{"compound": "BaSrNi4V4O16", "space_group": "I-4c2, no. 120", "method": "r²SCAN+U", "mean atomic volume [Å³ per atom]": 12.1}
{"compound": "ErCrTeO6", "space_group": "P-31c, no. 163", "method": "r²SCAN+U", "density of states effective mass for electrons [m_0]": 0.82, "effective DOS N_c (T = 300 K) [cm^-3]": 1.9e+19, "spacing of the two lowest conduction bands in the spin channel of the CBM [eV]": 0.05, "effective mass (holes) [m_0]": 4.4, "hole DOS mass m_dh [m_0]": 5.4, "valence-band effective DOS at 300 K [cm^-3]": 3.1e+20}
{"compound": "Th2RuBr2", "space_group": "R-3m, no. 166", "method": "r²SCAN+rVV10", "mean atomic volume [Å³ per atom]": 29.7}
{"compound": "mitscherlichite (K2CuCl4·2H2O)", "method": "r²SCAN+U", "per-atom electron population of the occupied H(1s) states": 0.4, "mean energy of the filled hydrogen 1s states measured from the valence band edge [eV]": -7.42, "per-atom electron population of the occupied Cl(3p) states": 5.7, "mean energy of the filled chlorine 3p states measured from the valence band edge [eV]": -1.26}